1. β-Si3N4(0001) surface with 6.0 NH2 and 6.0 NH groups per nm², surface N atom (bonded to 2 Si, and to Hf of the adsorbate; 1.5 Å below the adsorbate-free surface's top heavy atom) beside the adsorbed product of the step N-H* + HfBr4 → N-HfBr3* + HBr, areal coverage of 0.67 per square nanometer: r2SCAN ΔSCF on r2SCAN+rVV10 geometries (remark: its lab check passed, but had no case like this; the product may have lower forms) core-level N 1s binding energy (from the vacuum level of the adsorbate-free surface, calibrated to one measured line) 399.89 eV, core-level N 1s binding-energy shift (relative to the substrate's own line) -0.53 eV, initial-state part of the N 1s shift (relative to the substrate's own line) -0.32 eV, final-state (screening) part of the N 1s shift (relative to the substrate's own line) -0.21 eV
2. SiO2(101) (α-cristobalite, single SiOH: 4.9 nm⁻²), N atom (in C4H13HfN2O; bonded to 2 C and Hf; one of 2 alike) of the adsorbed product of the step O-Hf(C5H5)(NMe2)2* + H2O → O-Hf(NMe2)2(OH)* + CpH (earlier: HfCp(NMe2)3 binds at O-H and loses NMe2 as HNMe2), areal coverage of 0.61 per square nanometer: PBEsol ΔSCF on r2SCAN+rVV10 geometries (remark: its lab check passed, but had no case like this; the product may have lower forms) core-level N 1s binding energy (from the vacuum level of the adsorbate-free surface, calibrated to one measured line) 403.77 eV